{"formula": "orthorhombic BeTe2Zn", "sg": "Pmc2_1", "xc": "r²SCAN+rVV10 and r²SCAN", "electron polaron coupling constant α": 0.362, "binding energy of the electron polaron [meV]": 12, "conduction-band polaron mass [mₑ]": 0.34, "hole polaron coupling constant (Froehlich alpha)": 0.410, "stabilisation energy of the hole polaron [meV]": 14, "polaron-renormalized hole effective mass [mₑ]": 0.44}
{"formula": "tetragonal AgF6NiRh", "sg": "P4_2nm", "xc": "r²SCAN+U and HSE06", "remark": "has imaginary modes", "optical permittivity ε_opt": 2.98, "refractive index n": 1.73, "birefringence": 0.007, "R (below E_g)": 0.071, "electronic dipole polarizability [Å³ per formula unit]": 11.2, "highest polar longitudinal optical phonon frequency [cm-1]": 554}